Simulation summary

## a-HfO2 with a surface OH coverage of 6.7 per nm², (cyclopentadienyl)indium adsorbed, surface cell area 1.19 nm², p = 10 Pa
transition-state theory on r²SCAN+rVV10 results
remark: not checked against measurements; one patch of a glass that a learned potential made
log10 θ_mol,eq (fractional, non-reactive) at 250 °C: -4.4

## wurtzite CoO(0001) with 5.7 bridging OH per nm² (a model of cobalt's native oxide), reaction O-H* + HfCp(NMe2)3 → O-Hf(C5H5)(NMe2)2* + HNMe2 (HfCp(NMe2)3 = (cyclopentadienyl)tris(dimethylamido)hafnium), 1.40 nm² cell, gas at 10 Pa
transition-state theory on rev-vdW-DF2//r²SCAN+rVV10 results
remark: not checked against measurements; an upper limit; this method nearly closes the oxide's gap
Arrhenius activation energy for product desorption into the gas phase at 250 °C: 0.37 eV
log10 of the desorption rate constant of the gaseous product in s⁻¹ at 250 °C: 13.0

## TiN(111) covered by a complete O layer continuing the N sublattice, with H on one third of the O atoms, reaction Ru(PhEt)(Et-chd) → Ru(PhEt)* + Et-chd (with further changes of bonds; Ru(PhEt)(Et-chd) = (1-ethyl-1,4-cyclohexadiene)(ethylbenzene)ruthenium), surface cell area 0.93 nm², p = 10 Pa
transition-state theory on optB88-vdW//r²SCAN+rVV10 results
remark: r2SCAN+rVV10 missed its lab check on sticking probabilities; crowded by its periodic images; from a constrained structure, not a true saddle; with estimated vibrations
Arrhenius activation energy of the surface reaction starting from the adsorbed state at 250 °C: 1.34 eV
base-10 logarithm of the unimolecular rate constant from the adsorbed state in s⁻¹ at 250 °C: -2.5

## a-SiO2 with a surface OH coverage of 4.1 per nm², reaction O-H* + HfCl4 → O-HfCl3* + HCl at a full inhibitor layer of (dimethylamino)dimethyl(octyl)silane (bound by SiMe2(nOct)(NMe2) + H* → SiC10H23* + C2H7N; 2.8 per nm²), less one molecule per cell,, surface cell area 1.45 nm², p = 10 Pa
transition-state theory on rev-vdW-DF2//r²SCAN+rVV10 results
remark: not checked against measurements; an unconfirmed saddle; one patch of a glass that a learned potential made; the reference layer relaxed to a lower form; the separated products may be too high; the slab has a lower form; with estimated vibrations
common logarithm of the net per-site reaction rate in s⁻¹ at 150 °C, competition from other reactions ignored: -1.3
common logarithm of the net per-site reaction rate in s⁻¹ at 250 °C, competition from other reactions ignored: -1.2
common logarithm of the net per-site reaction rate in s⁻¹ at 350 °C, competition from other reactions ignored: -1.0

## clean tungsten (110) surface, reaction HfCl4 → HfCl3* + Cl* at a full inhibitor layer of CF3C2H4SH (bound by CF3C2H4SH → C3H4SF3* + ½ H2; 6.1 per nm²), cell footprint 1.48 nm²
rev-vdW-DF2//r²SCAN+rVV10 results
remark: not checked against measurements; a higher saddle may lie on the way; an inhibitor lifts off the surface, over an unknown barrier; from a constrained structure, not a true saddle; includes a rearrangement of the surface; the inhibitors move aside, over an unknown barrier; the top may be a constrained point on the way into the layer
transition-state energy relative to the separated reactants: 2.84 eV
ΔETS, inhibited minus uninhibited surface, each at its best site: 5.46 eV

## hydroxylated wurtzite ZnO(0001), with 5.6 bridging OH per nm², reaction [C6H5N]H* + Hf(NMe2)4 → [C6H5N]Hf(NMe2)3* + HNMe2 (Hf(NMe2)4 = tetrakis(dimethylamido)hafnium) at a full inhibitor layer of aniline (bound by aniline + OH* → C6H6N* + H2O; 4.9 per nm²), 1.44 nm² cell
HSE06-D3(BJ)//r²SCAN+rVV10 results
remark: not checked against measurements; from a constrained structure, not a true saddle; the polar slab has an unscreened field
transition-state energy relative to the separated reactants: 7.03 eV
Ea from the adsorbed state: 7.74 eV

## bare Cu(111), bis(ethylcyclopentadienyl)ruthenium adsorbed on a full inhibitor layer of imidazole (bound by imidazole → C3H3N2* + ½ H2; 6.1 per nm²), 1.48 nm² cell
r²SCAN+rVV10 results
shortest distance from the molecule's H to an inhibitor's C: 2.62 Å
vertical distance of the precursor's Ru above the undisturbed layer's highest heavy atom: 4.2 Å
q_Bader of the adsorbed molecule: -0.01 e

## clean molybdenum (110) surface, reaction ZnEt2 → C4H9Zn* + H* (by C-H scission; ZnEt2 = diethylzinc) at a full inhibitor layer of butanethiol (bound by BuSH → C4H9S* + ½ H2; 5.9 per nm²), cell footprint 1.54 nm²
optB88-vdW//r²SCAN+rVV10 results
remark: not checked against measurements; other bonds change too; the inhibitors move aside, over an unknown barrier
reaction energy before product desorption, relative to the separated reactants: 0.58 eV

## amorphous Al2O3 with 7.2 OH per nm², reaction O-H* + SiHCl3 → O-SiCl3* + H2, 1.11 nm² cell, gas at 10 Pa
transition-state theory on r²SCAN+rVV10 results
remark: this method missed its lab check on sticking probabilities; a higher saddle may lie on the way; includes a surface proton's move; one patch of a glass that a learned potential made; other bonds change too; the slab has a lower form
base-10 logarithm of the unimolecular rate constant from the adsorbed state in s⁻¹ at 250 °C: 6.9

## clean ruthenium (0001) surface, bis(hexafluoroacetylacetonato)copper adsorbed on a full inhibitor layer of aniline (bound by aniline → C6H6N* + ½ H2; 1.9 per nm²), less one molecule per cell,, cell footprint 1.57 nm²
rev-vdW-DF2//r²SCAN+rVV10 results
remark: not checked against measurements
molecular adsorption energy, E(surface + molecule) − E(surface) − E(molecule): -3.22 eV

## amorphous RuO2 film on Ru(0001) bearing 3.8 OH/nm² (model of the native oxide on Ru), reaction Ru(chd)(CO)3 → Ru(chd)(CO)2* + CO* (Ru(chd)(CO)3 = tricarbonyl(1,3-cyclohexadiene)ruthenium), cell footprint 1.57 nm²
r²SCAN+rVV10 results
remark: this method missed its lab check on barriers; a lower, reacted state exists; one patch of a glass that a learned potential made
Ea from the adsorbed state: 0.85 eV

## amorphous WO3 with 4.1 OH per nm² (a model of tungsten's native oxide), reaction C6H11* + H2O → C6H12O + H* at a full inhibitor layer of 3-hexyne (bound by hexyne + H* → C6H11*; 2.7 per nm²), 1.46 nm² cell
rev-vdW-DF2//r²SCAN+rVV10 results
remark: r2SCAN+rVV10 missed its lab check on layers' densities and losses; an approximate top, which may be no true saddle; one patch of a glass that a learned potential made
Ea from the adsorbed state: 2.23 eV
transition-state energy relative to the separated reactants: 1.84 eV

## Si-OH/Ge-H-terminated Si0.5Ge0.5(100), every dimer having OH on its Si and H on its Ge, on alternate sides of the row, reaction Ge-H* + Hf(NMe2)4 → Ge-Hf(NMe2)3* + HNMe2 (Hf(NMe2)4 = tetrakis(dimethylamido)hafnium), cell footprint 1.22 nm²
r²SCAN+rVV10 results
remark: one random arrangement of the alloy
dTS(H–N) of the bond formed in the reaction: 1.41 Å
dTS(Hf–Ge) of the bond formed in the reaction: 4.27 Å
dTS(Ge–H) of the bond cleaved in the reaction: 1.80 Å
minimum possible magnitude of the transition state's imaginary frequency: 874 1/cm

## amorphous Si3N4 with 4.3 NH2 and 4.3 NH per nm², reaction [C9H21NO3Si]H* + Ru(EtCp)2 → [C9H21NO3Si]Ru(EtCp)* + EtCpH (Ru(EtCp)2 = bis(ethylcyclopentadienyl)ruthenium) at a full inhibitor layer of (3-aminopropyl)triethoxysilane (bound by APTES → SiC9H22NO3* + H*; 1.7 per nm²), 1.16 nm² cell
ωB97M-V//r²SCAN+rVV10 results
remark: not checked against measurements; a spectator ligand has slipped on or left its metal; an unconfirmed saddle; its edge-sharing tetrahedra may be unusually reactive; one patch of a glass that a learned potential made; the reference layer relaxed to a lower form; the slab has a lower form
transition-state energy relative to the separated reactants: 3.24 eV
Ea from the adsorbed state: 4.34 eV

## a-InGaZnO4 with a surface OH coverage of 6.9 per nm², reaction MoOCl4 → MoOCl3* + Cl*, cell footprint 1.16 nm²
r²SCAN+rVV10 results
remark: this method missed its lab check on barriers; a higher saddle may lie on the way; one patch of a glass that a learned potential made; other bonds change too; the slab has a lower form
transition-state energy relative to the separated reactants: -2.12 eV

## clean rhodium (111) surface, reaction MoO2Cl2 → MoO2Cl* + Cl* at a full inhibitor layer of butanethiol (bound by BuSH → C4H9S* + ½ H2; 7.0 per nm²), cell footprint 0.99 nm²
optB88-vdW//r²SCAN+rVV10 results
remark: not checked against measurements; an inhibitor lifts off the surface, over an unknown barrier; an unconfirmed saddle; includes a rearrangement of the surface; its electronic state is in doubt; r2SCAN+rVV10's magnetism here may be an artefact; the inhibitors move aside, over an unknown barrier
transition-state energy relative to the separated reactants: 0.83 eV
Ea from the adsorbed state: 1.40 eV